Crystal; Space group; Functional; Unscreened intraband plasma energy [eV]; Minimum unscreened plasma energy over polarizations [eV]; ħω of the lowest plasmon [eV]; −ε1/ε2 at 633 nm; Solar absorptance at zero transmittance [%]; Daylight transmittance of a 10 nm film [%]
hexagonal InLaPtRh; P-6m2, hexagonal; r2SCAN meta-GGA; 3.94; 3.23; 11.71; 0.10; 41; 28